First-principles data

WC predicts that the (100) surface of TaNb6Mo2 (C2/m) (9.7 Å film) has a density of states within about 0.2 eV of the Fermi energy of 1.006 states/eV per atom.
HSE06 predicts that the WP4(001) surface (C2/c) (5.4 Å film) has a density of states within about 0.2 eV of the Fermi energy of 0.365 states/eV per atom.
GGA-PBEsol gives the PtCo4(110) surface (I4/m) (12.0 Å film) a density of states within about 0.2 eV of the Fermi energy of 1.131 states/eV per atom, a spin polarization near the Fermi level of -71.70 % and a largest on-site spin moment of 2.011 μ_B.
r2SCAN+SOC predicts that the Sc2SbTe(110) surface (P4/mmm) (8.7 Å film) (remark: doubtful) has a density of states within about 0.2 eV of the Fermi energy of 0.462 states/eV per atom.
HSE06 predicts that the (110) surface of Nb5Se4 (I4/m) (13.9 Å film) has a density of states within about 0.2 eV of the Fermi energy of 0.319 states/eV per atom.
HSE06 predicts that SrCoNiP2 (I-4m2) has a density of states within about 0.2 eV of the Fermi energy of 0.351 states/eV per atom, a spin polarization near the Fermi level of 18.30 % and a largest on-site spin moment of 1.444 μ_B.
HSEsol gives the Pd5Te(110) surface (C2/m) (9.2 Å film) a density of states within about 0.2 eV of the Fermi energy of 0.419 states/eV per atom.
SCAN+rVV10 gives a sheet of NbTe5 (Cmcm) (2 layers) a density of states within about 0.2 eV of the Fermi energy of 0.412 states/eV per atom.
GGA-PBEsol gives a (100) film of Ni6Sc2Si (about 8 Å thick (on the ordered crystal's own axes), with Co for the outermost Ni) a density of states within about 0.2 eV of the Fermi energy of 1.040 states/eV per atom, a spin polarization near the Fermi level of -41.87 % and a largest on-site spin moment of 0.962 μ_B.
HISS gives the GaPd2RhSc4(10-10) surface (R-3m) (5.3 Å film) a density of states within about 0.2 eV of the Fermi energy of 0.478 states/eV per atom.
r2SCAN+rVV10 gives Fe4Rh5Cu (P4/mmm) a density of states within about 0.2 eV of the Fermi energy of 0.388 states/eV per atom, a spin polarization near the Fermi level of -50.53 % and a largest on-site spin moment of 3.486 μ_B.
GGA-PBEsol predicts that Ir2Ti2Y (I4/mmm) has a density of states within about 0.2 eV of the Fermi energy of 0.962 states/eV per atom, a Hill shear modulus of 37.56 GPa, an isotropic Young's modulus in the Voigt–Reuss–Hill (VRH) scheme of 104.4 GPa, a second-order elastic constant C11 of 190.2 GPa, a second-order elastic constant C12 of 140.9 GPa and a second-order elastic constant C13 of 133.1 GPa.
r²SCAN gives the Al5Ag4(100) surface (I4/mmm) (4.3 Å film) (remark: doubtful) a density of states within about 0.2 eV of the Fermi energy of 0.222 states/eV per atom.
LDA gives the Cu2AgPd3(10-10) surface (P-3m1) (7.1 Å film) a density of states within about 0.2 eV of the Fermi energy of 0.688 states/eV per atom.
GGA-PBEsol gives the Pt2MnZr(100) surface (I-4m2) (3.9 Å film) a density of states within about 0.2 eV of the Fermi energy of 1.003 states/eV per atom, a spin polarization near the Fermi level of -36.35 % and a largest on-site spin moment of 4.153 μ_B.
GGA-PBEsol predicts that the GaIn3As2Sb2(100) surface (C2/m) (6.7 Å film) has a density of states within about 0.2 eV of the Fermi energy of 0.614 states/eV per atom.
r2SCAN+D3(BJ) predicts that the HfMgAs2(11-20) surface (R-3m) (5.7 Å film) has a density of states within about 0.2 eV of the Fermi energy of 0.410 states/eV per atom.
HSE06 gives the PtIrSc2(110) surface (P4/mmm) (4.5 Å film) (remark: doubtful) a density of states within about 0.2 eV of the Fermi energy of 0.534 states/eV per atom.
LDA predicts that Tl2Ag2USe4 (C2/m) has a density of states within about 0.2 eV of the Fermi energy of 1.111 states/eV per atom, a spin polarization near the Fermi level of 99.10 % and a largest on-site spin moment of 1.875 μ_B.
r2SCAN-L predicts that a (001) film of AlGa2Au3 (about 10 Å thick ({001} on the underlying tetragonal axes)) (remark: doubtful) has a density of states within about 0.2 eV of the Fermi energy of 0.250 states/eV per atom.
vdW-DF3-opt1 predicts that the (100) surface of NbPd7 (I4/mmm) (7.8 Å film) has a density of states within about 0.2 eV of the Fermi energy of 0.655 states/eV per atom.
r²SCAN predicts that the TaTi2Ge2(100) surface (P4/mbm) (13.5 Å film) has a density of states within about 0.2 eV of the Fermi energy of 0.709 states/eV per atom.
GGA-PBEsol gives PtCoSe4 (P2/m) a density of states within about 0.2 eV of the Fermi energy of 0.346 states/eV per atom.
MS1 predicts that the NiRuW2(100) surface (I4/mmm) (7.6 Å film) has a density of states within about 0.2 eV of the Fermi energy of 0.783 states/eV per atom.
r²SCAN predicts that Ru2IrSi3 (P4/mmm) has a density of states within about 0.2 eV of the Fermi energy of 0.478 states/eV per atom.
GGA-PBEsol predicts that Co4Fe (R-3m) has a density of states within about 0.2 eV of the Fermi energy of 1.136 states/eV per atom, a spin polarization near the Fermi level of -73.33 % and a largest on-site spin moment of 2.644 μ_B.
r²SCAN gives the Cu3Mg2P(10-10) surface (P6_3/mmc) (8.6 Å film) a density of states within about 0.2 eV of the Fermi energy of 0.173 states/eV per atom.
HISS predicts that the MoSi2-type AlAu2(100) surface (I4/mmm) (6.7 Å film) has a density of states within about 0.2 eV of the Fermi energy of 0.296 states/eV per atom.
WC predicts that CuPt (I4_1/amd) has a density of states within about 0.2 eV of the Fermi energy of 0.878 states/eV per atom and a mean carrier speed at the Fermi energy of 2.575 10⁵ m/s.
GGA-PBEsol gives IrRu5Nb4 (P-1) a density of states within about 0.2 eV of the Fermi energy of 0.666 states/eV per atom, a Hill shear modulus of 102.7 GPa, an isotropic Young's modulus in the Voigt–Reuss–Hill (VRH) scheme of 273.0 GPa, a Poisson's ratio (Voigt–Reuss–Hill average) of 0.329, a polycrystalline longitudinal sound velocity of 5.864 km/s and a speed of sound (shear waves, polycrystal) of 2.961 km/s.
HSE06 predicts that the (010) surface of MgPd6Zn5 (Cmmm) (6.1 Å film) has a density of states within about 0.2 eV of the Fermi energy of 0.372 states/eV per atom.
LDA predicts that Ti4CSb2 (I4/mmm) has a density of states within about 0.2 eV of the Fermi energy of 1.002 states/eV per atom.